DFT results

When amorphous In88Mg12 oxide is calculated with r2SCAN (remark: a learned potential made the glass), the static dielectric constant is 15.660.

When amorphous aluminum silicon boron oxynitride (Si/(Al+Si+B) = 0.28, B/(Al+Si+B) = 0.23, N/(N+O) = 0.25) is calculated with r2SCAN (remark: a learned potential made the glass), the static dielectric constant is 6.881.

When amorphous Ge0.42Se0.3S0.28 is calculated with r2SCAN (remark: a learned potential made the glass), the static dielectric constant is 13.312.

When amorphous zirconium lanthanum oxynitride (La/(Zr+La) = 0.32, N/(N+O) = 0.29) is calculated with r2SCAN (remark: a learned potential made the glass), the static dielectric constant is 26.581.

We ran r2SCAN on amorphous silicon boron oxynitride (B/(Si+B) = 0.19, N/(N+O) = 0.07) (remark: a learned potential made the glass) and found that its static dielectric constant is 3.901.

When amorphous Si0.6K0.21Ca0.19O1.49 is calculated with r2SCAN (remark: a learned potential made the glass), the static dielectric constant is 6.625.

We ran r2SCAN on amorphous La0.58Ge0.24Hf0.18O1.71 (remark: a learned potential made the glass) and found that its static dielectric constant is 20.805.

We ran r2SCAN on amorphous silicon calcium oxynitride (Ca/(Si+Ca) = 0.12, N/(N+O) = 0.59) (remark: a learned potential made the glass) and found that its static dielectric constant is 7.882.

We ran r2SCAN on amorphous Ti62Pb38 oxide (remark: a learned potential made the glass) and found that its static dielectric constant is 28.321.

When amorphous Si0.85Ge0.09Al0.06O1.97 is calculated with r2SCAN (remark: a learned potential made the glass), the static dielectric constant is 4.020.

We ran r2SCAN on amorphous In0.41Sn0.32Zn0.27Ox (remark: a learned potential made the glass) and found that its static dielectric constant is 15.484.

When amorphous Ge38S32Te30 is calculated with r2SCAN (remark: a learned potential made the glass), the static dielectric constant is 15.551.

We ran r2SCAN on amorphous Hf79Ta12Si9 oxide (remark: a learned potential made the glass) and found that its static dielectric constant is 17.349.

We ran r2SCAN on amorphous Si78Al22 oxynitride with 49% N (remark: a learned potential made the glass) and found that its static dielectric constant is 7.033.

When amorphous Sn0.66Ga0.34O1.83 is calculated with r2SCAN (remark: a learned potential made the glass), the static dielectric constant is 13.535.

When amorphous Si0.39Ca0.37B0.24O1.51 is calculated with r2SCAN (remark: a learned potential made the glass), the static dielectric constant is 7.490.